DFT results

r2SCAN+rVV10 gives Ag₂S₃Si (P2₁/c) (remark: the crystal is unstable) an energy to release solid elemental sulfur of 0.48 eV per S atom.